Computed values

When an O atom (bonded to 2 In and 1 Ga; 3.42 Å from the defect) at an O vacancy (charge 0; the missing O was bonded to 1 In, 2 Ga and 1 Zn; nearest metals Ga at 1.6 Å, In at 2.1 Å, Ga at 2.2 Å, Zn at 2.5 Å and Ga at 2.9 Å) in amorphous InGaZnO4 of low density (4.75 g/cm³) is calculated with HSE06 on r2SCAN geometries (remark: such values missed their lab check; a learned potential made the glass), the ¹⁷O C_Q is 6.51 MHz.